First-principles data

formula & symmetry & case & functional & remark & ²⁹Si isotropic hyperfine coupling constant [MHz] & silicon-29 dipolar hyperfine coupling constant (A∥ − A_iso)/2 [MHz] \\
\hline
diamond cubic Si & Fd-3m, cubic & complex of a substitutional gold impurity and an interstitial fluorine atom, charge -1, spin 1/2, about Cs symmetry, nucleus: Si with 4 Si at 2.34 to 2.36 Å, 7.75 Å from the atom with the most spin, mean of 2 alike & HSE06 hybrid DFT & sensitive to the k-mesh; the isotropic part lacks core polarization & -14.8 & -2.07 \\
α-quartz SiO2 & - & silver on the silicon site, charge 0, spin 1/2, about C2 symmetry, nucleus: Si with 4 O at 1.61 to 1.65 Å, 1.65 Å from the atom with the most spin, mean of 2 alike & DD-PBE0 on HSE06 geometries & HSE06, which gave the structure, may spread the hole too far; the isotropic part lacks core polarization & 25.8 & -1.66 \\
4H-SiC & P63mc & interstitial Ni, 4H polytype, charge +2, spin 1, about C3v symmetry, nucleus: Si with 4 C at 1.87 to 1.91 Å, 3.97 Å from the atom with the most spin, mean of 3 alike & PBEsol on HSE06 geometries & the isotropic part lacks core polarization & -11.9 & -3.12 \\
beta-Si3N4 & P63/m & O on N's site next to a vacancy of N, charge -1, spin 1/2, on the N site with 3 Si at a mean 1.73 Å and the N site with 3 Si at a mean 1.74 Å, about Cs symmetry, nucleus: Si with 4 N at 1.72 to 1.75 Å, 3.14 Å from the atom with the most spin, mean of 2 alike & PBEsol on HSE06 geometries & the isotropic part lacks core polarization & -14.8 & -0.98 \\